ScGaTe3 (space group Cmc21); r2SCAN; total magnetic moment per atom: 0.0 Bohr magnetons per atom
BiHf15Ti7IrO48 (space group Cmm2); r²SCANh; total magnetic moment per atom: 0.0 Bohr magnetons per atom
MgPd3Sb8 (space group R-3); r2SCAN; total magnetic moment per atom: 0.0 Bohr magnetons per atom
Mg3Ni4ScTi8O24 (space group R3); r2SCAN; total magnetic moment per atom: 0.2 Bohr magnetons per atom
CsNb3Sb5 (space group P6/mmm); r²SCAN+rVV10; total magnetic moment per atom: 0.0 Bohr magnetons per atom
Ir4Sn5 (space group P-4c2); r2SCAN; total magnetic moment per atom: 0.0 Bohr magnetons per atom
CaHg2Cd2O4(OH)Cl (space group R-3m); HSE06+D3; total magnetic moment per atom: 0.0 Bohr magnetons per atom
KSr15MgAl7Nb8O46(O2) (space group Cm); r2SCAN; total magnetic moment per atom: 0.0 Bohr magnetons per atom
ordered CdTe0.5S0.5 (space group P3m1); r²SCAN+rVV10; total magnetic moment per atom: 0.0 Bohr magnetons per atom
Cr3Au2Si6 (space group Immm); r2SCAN; total magnetic moment per atom: 0.0 Bohr magnetons per atom
NaB4P5 (space group P-4m2); r2SCAN; total magnetic moment per atom: 0.0 Bohr magnetons per atom
MgZnSiO4 (space group Pnma); r2SCAN; total magnetic moment per atom: 0.0 Bohr magnetons per atom
KSr2Si2PN6 (space group P21/c); r2SCAN; total magnetic moment per atom: 0.0 Bohr magnetons per atom
Hf2(CN2)N2 (space group P-3m1); r²SCAN+rVV10; total magnetic moment per atom: 0.0 Bohr magnetons per atom
NaCaScGeO5 (space group Cmme); r2SCAN; total magnetic moment per atom: 0.0 Bohr magnetons per atom
D03 Fe3Co (space group Fm-3m); r2SCAN; total magnetic moment per atom: 2.4 Bohr magnetons per atom; vs experimental value: Fe3Co (phase not stated): saturation moment per atom 2.5 μB (approximate peak value of Fe-Co alloys near this composition)